Computed values

r²SCAN+rVV10 run on Tl2PbHgCl4 in C2/m finished: Tl-site field-gradient asymmetry parameter = 0.04, zz component of the Hg electric-field-gradient tensor in its principal axis system = -2.52 ×10²¹ V/m², Hg-site field-gradient asymmetry parameter = 0.73
r²SCAN with spin–orbit coupling run on Y5Fe2Te2 in Cmcm finished: magnetocrystalline anisotropy constant = 0.16 MJ/m³, MAE = 0.12 meV per magnetic atom
r²SCAN with HSE06 band edges run on Lu2WO6 in P2/c, interstitial Lu finished: (3+/2+) level's depth below the conduction band minimum = 1.18 eV
DFT (r2SCAN) run on base-centered orthorhombic (BCO) TiNi finished: ħω of the lowest plasmon = 13.11 eV, width of the hyperbolic region = 0.00 eV
DFT (r2SCAN) run on NiAuBi2 in P-3m1 finished: size of the Au NMR quadrupolar coupling C_Q = 245 MHz, frequency of the uppermost Au NQR line = 122 MHz
DFT (r2SCAN) run on LiAlAs2O7 in C2 finished: vibrational entropy at 50 K = 8 J/(mol K)
DFT (r2SCAN) run on interface between TaN and BP(110) finished: interface energy = 0.66 J/m^2
DFT (r2SCAN) run on La4Pd3Au in Pmm2 finished: zz component of the Au electric-field-gradient tensor in its principal axis system = 17.8 ×10²¹ V/m², Au-site field-gradient asymmetry parameter = 0.03, size of the Au NMR quadrupolar coupling C_Q = 235 MHz, frequency of the uppermost Au NQR line = 118 MHz